HSE06 gives Ge substituting for P in SrAgP (P63/mmc) (1 in 8) (remark: doubtful: a missing or small moment may come from starting with too little spin, or none) a M_tot per cell of 0.000 Bohr magnetons and a largest atomic spin magnetic moment of 0.000 Bohr magnetons. MGGAC gives a neutral Ra vacancy in RaSr2S3 (P-3m1) (24-atom cell) (remark: doubtful: the moment doesn't fit the electron count, so bands are partly filled on this k-mesh) a M_tot per cell of 1.858 Bohr magnetons and a largest atomic spin magnetic moment of 0.141 Bohr magnetons. SOGGA predicts that a sulfur-for-nitrogen substitution in H4FeNBr3 (P63) (1 in 4) has a M_tot per cell of 15 Bohr magnetons and a largest atomic spin magnetic moment of 3.440 Bohr magnetons. TM gives a lanthanum-for-neptunium substitution in fluorite neptunia (1 in 8) a M_tot per cell of 20 Bohr magnetons and a largest atomic spin magnetic moment of 2.942 Bohr magnetons. r2SCAN+D3(BJ) gives an iodine-for-sulfur substitution (site 2 of 3) in diarsenic pentasulfide (C2/c) (1 in 20) a M_tot per cell of 1 Bohr magnetons and a largest atomic spin magnetic moment of 0.168 Bohr magnetons. r2SCAN+rVV10 gives an antimony-for-selenium substitution (next to 1 Cd, 1 Mg and 2 Zn) in MgCdZn2Se4 (Cm) (1 in 16) a M_tot per cell of 1 Bohr magnetons and a largest atomic spin magnetic moment of 0.279 Bohr magnetons. r2SCAN+D3(BJ)-ATM gives a neutral magnesium vacancy defect in MgCdZnS3 (Cm) (36-atom cell) a M_tot per cell of 1.992 Bohr magnetons and a largest atomic spin magnetic moment of 0.315 Bohr magnetons. r2SCAN+D4 predicts that a neutral beryllium vacancy defect in BeZn3S2Se2 (Cmm2) (32-atom cell) (remark: doubtful: the moment doesn't fit the electron count, so bands are partly filled on this k-mesh) has a M_tot per cell of 0.820 Bohr magnetons and a largest atomic spin magnetic moment of 0.147 Bohr magnetons. r²SCAN gives a neutral silicon vacancy defect (next to 4 Si) in GeSi2 (P63/mmc) (36-atom cell) (remark: doubtful: the moment doesn't fit the electron count, so bands are partly filled on this k-mesh) a M_tot per cell of 0.623 Bohr magnetons and a largest atomic spin magnetic moment of 0.083 Bohr magnetons. r2SCAN+rVV10 predicts that a neutral zirconium-on-lead antisite defect in Tl2PbZrS4 (C2/c) (32-atom cell) (remark: doubtful: the moment doesn't fit the electron count, so bands are partly filled on this k-mesh) has a M_tot per cell of 1.889 Bohr magnetons and a largest atomic spin magnetic moment of 0.554 Bohr magnetons. r2SCAN+rVV10 gives Fe substituting for As (8-fold site) in NbAs2 (C2/m) (1 in 24) a M_tot per cell of 1 Bohr magnetons and a largest atomic spin magnetic moment of 2.832 Bohr magnetons. mBEEF gives a lead-for-lithium substitution (site 1 of 3) in Li5ReO6 (C2/m) (1 in 20) a M_tot per cell of 1 Bohr magnetons and a largest atomic spin magnetic moment of 0.367 Bohr magnetons. SCAN+rVV10 predicts that a germanium-for-aluminum substitution in titanite-type CaAlTaO5 (1 in 4) has a M_tot per cell of 0.999 Bohr magnetons and a largest atomic spin magnetic moment of 0.200 Bohr magnetons. r²SCAN predicts that a gallium-for-tin substitution in calcium metastannate (R-3) (1 in 8) has a M_tot per cell of 1 Bohr magnetons and a largest atomic spin magnetic moment of 0.121 Bohr magnetons. PBEsol gives a neutral zinc vacancy defect (site 6 of 6) in HgZn3S4 (R3m) (48-atom cell) (remark: doubtful: the moment doesn't fit the electron count, so bands are partly filled on this k-mesh) a M_tot per cell of 0.743 Bohr magnetons and a largest atomic spin magnetic moment of 0.079 Bohr magnetons. PBEsol gives a chlorine-for-fluorine substitution (site 1 of 3) in NiBF5 (C2/c) (1 in 20) (remark: not the ground state) a M_tot per cell of 8 Bohr magnetons and a largest atomic spin magnetic moment of 1.698 Bohr magnetons. r2SCAN+rVV10 gives a neutral calcium interstitial in Ca2MnBr6 (P-31m) (27-atom cell) a M_tot per cell of 13 Bohr magnetons and a largest atomic spin magnetic moment of 4.601 Bohr magnetons. PBEsol+U predicts that a neutral iron vacancy defect in LiTl2FeF6 (Fm-3m) (40-atom cell) has a M_tot per cell of 16 Bohr magnetons and a largest atomic spin magnetic moment of 4.243 Bohr magnetons. r2SCAN+D3(BJ) predicts that a neutral gold-on-sulfur antisite defect (site 3 of 4) in AuAsS4 (P-1) (36-atom cell) has a M_tot per cell of 1 Bohr magnetons and a largest atomic spin magnetic moment of 0.189 Bohr magnetons. r²SCAN gives Nb substituting for Hf in half-Heusler HfIrSb (F-43m) (1 in 16) a M_tot per cell of 0.926 Bohr magnetons and a largest atomic spin magnetic moment of 0.605 Bohr magnetons. optB88-vdW gives a selenium-for-chlorine substitution in Rb2LiLuCl6 (Fm-3m) (16.7% Se) a M_tot per cell of 1 Bohr magnetons and a largest atomic spin magnetic moment of 0.749 Bohr magnetons. HSE06+D3(BJ) gives a neutral gallium vacancy defect (site 1 of 4) in Ga4Se3S (Pmn21) (32-atom cell) (remark: doubtful) a M_tot per cell of 0.500 Bohr magnetons and a largest atomic spin magnetic moment of 0.059 Bohr magnetons. r2SCAN+rVV10 gives a neutral arsenic vacancy defect (site 1 of 4) in In3PAs2 (P3m1) (48-atom cell) (remark: doubtful: the moment doesn't fit the electron count, so bands are partly filled on this k-mesh) a M_tot per cell of 0.556 Bohr magnetons and a largest atomic spin magnetic moment of 0.039 Bohr magnetons. PBEsol gives a boron-for-tin substitution (site 1 of 2) in stannic sulfide (R-3m) (1 in 12) a M_tot per cell of 1 Bohr magnetons and a largest atomic spin magnetic moment of 0.461 Bohr magnetons.